Calculated properties

formula; symmetry; system; theory; theoretical minimum direct band gap [eV]
Ga4TeSe2S; P3m1; -; PBE+D3; 0.408
Sn3SSe5; -; ultrathin sheet; DFT-HSE06; 1.456